| Formula | Symmetry | Case | Functional | Result |
|---|---|---|---|---|
| IrTi2WO8 | Cmm2, No. 35 | at 20 gigapascals | DFT-PBEsol | density of states within about 0.4 eV of the Fermi level 0.178 states/eV per atom |
| CdBaCs2As2 | C2, No. 5 | - | DFT-r2SCAN | formation energy -0.74 eV/atom |